La6ZnGaIn4 (I4/mmm) by GGA-PBEsol -> bulk modulus 54 GPa
In2Ga5P3Bi4 (R3m) by PET-OMat-S (machine-learned potential) -> lowest optical phonon at the zone centre (negative if imaginary) 19.91 cm⁻¹
La2NiGa (R3m) by GGA-PBEsol -> formation energy -0.41 eV/atom
KAgGa2S4 (I-42m) by PET-MAD-S 1.6 (machine-learned potential) (remark: without LO-TO splitting) -> highest zone-center phonon frequency 343 cm-1